Calculated properties

[PET-OMat-S (machine-learned potential)] Mg-Ni-Ga compound MgNi2Ga (space group P4/mmm), at the lattice parameters of MgPt2Ga: frequency of the lowest Γ-point optical mode (negative values denote imaginary frequencies) = 59.40 cm-1
[PBEsol+D3(BJ)] KNaH4N2 (space group Pm) (remark: doubtful): harmonic mean of the directional hole effective masses = 2.462 mₑ
[GGA-PBEsol] magnesium zinc phosphide Mg2ZnP2 (space group P3m1): formation energy = -0.52 eV per atom
[PBEsol+DMFT] wolframite-type NiMoO4, -1% (010) biaxial strain (remark: not the ground state): maximum long-time d-shell magnetic moment in the paramagnetic phase = 1.833 Bohr magnetons, maximum equal-time d-shell moment = 1.884 Bohr magnetons
[HSE] Mg2ZrO4 (space group C2/m): computed electronic band gap = 5.58 eV
[GGA-PBEsol] V4N2AsSb (space group P-6m2): formation energy = -0.77 eV per atom
[r²SCAN] ordered Nb0.5Ta0.5Mo2 (space group Cmmm): volume = 16.3 Å3/atom
[LDA] TiPdPtAu (space group I-4m2): DOS within ~0.2 eV of EF = 0.408 states/eV per atom, Fermi-surface average of vF = 4.638 10⁵ m/s
[r2SCAN+rVV10] CsKCd2SPo2 (space group Cm), biaxially strained by +3.6% in the (001) plane, cell otherwise fixed: computed Eg (direct) = 1.349 eV
[WC] GaBAsSb (space group Pmm2): DOS within ~0.2 eV of EF = 0.051 states/eV per atom
[HSE] HfTaAl2 (space group P4/mmm): computed electronic band gap = 0.00 eV
[r²SCAN] MgBeCd4Se2Te4 (space group C2), [010] axis strained uniaxially by +2% (remark: without LO-TO splitting): highest phonon wavenumber at q = 0 (without LO–TO splitting) = 402 cm-1